DFT results

Pt₇Hf in I4/mmm by PET-OMat-S (machine-learned potential) -> E_form -0.57 eV/atom
Mn₂LiNaCl₆ in R3 by r²SCAN+rVV10 -> net magnetic moment μ 1.00 μB per atom
TaFePt2 in P4/mmm by PBEsol+DMFT -> largest persistent d-electron local moment in the paramagnet 0.817 Bohr magnetons, largest instantaneous d-electron local moment 1.930 Bohr magnetons
PbSn2SSe2 in I4/mmm, (110) surface, 11.8 Å film by r2SCAN meta-GGA (remark: doubtful: it includes the strain energy of another functional's geometry) -> surface energy per unit area 0.14 J/m²
Bi₂Pb₂KCs in Cm by r2SCAN meta-GGA -> b-axis length 6.966 angstrom, unit cell dimension c 7.174 angstrom
NbLi₂F₆(11-20) surface in P-31m, slab thickness = 9.9 Å by r2SCAN meta-GGA -> surface energy per unit area 1.05 J/m²
CO₂ in C2 by HSE06 hybrid DFT -> calculated E_gap 10.04 eV
Pd₃PtW₂, (110) thin film, ~9 Å thick, indexed on the ordered crystal's axes by HSE06 hybrid DFT -> DOS within ~0.2 eV of EF 0.398 states/eV per atom